Calculations on the reaction PhPO3H2 → C6H6O3P* + H* (by O-H scission; PhPO3H2 = phenylphosphonic acid) on non-crystalline Al2O3 with 7.2 surface OH groups per square nanometer (1.11 nm² cell, gas at 10 Pa) with transition-state theory on HSE06-D3(BJ)//r2SCAN+rVV10 (remark: r2SCAN+rVV10 missed its lab check on sticking probabilities; a lower path may exist; includes a surface proton's move; one patch of a glass that a learned potential made; other bonds change too; the slab has a lower form; with estimated vibrations) yield a log10 of the rate constant of the reaction from the adsorbed state in s⁻¹ (250 °C) of 5.3.

With scalar-relativistic PBE0, we obtain for an isolated system of one neutral neon atom and one neutral nickel atom (lowest electronic state found, head-on collision, by centre-of-mass energy) (remark: not checked against measurements) a distance of closest approach (at 1000 eV) of 0.4082 Å and a distance of closest approach (at 3000 eV) of 0.2655 Å.

Calculations on the unimolecular decomposition of HfCl2(g) to HfCl(g) and Cl(g) with B2GP-PLYP-D3(BJ)//ωB97X-D3(BJ) (remark: not checked against measurements; spin-contaminated) yield a bond dissociation energy at 0 K of 5.24 eV.

Calculations on an isolated system of one neutral calcium atom and one neutral iridium atom (lowest electronic state found, the interaction energy over the bare nuclei's repulsion) with scalar-relativistic r2SCAN (remark: not checked against measurements; lacks spin-orbit coupling, which matters here) yield a screening function (1.6 Å apart) of 0.000247, a screening function (1.8 Å apart) of -8.53e-05 and a screening function (2 Å apart) of -0.000226.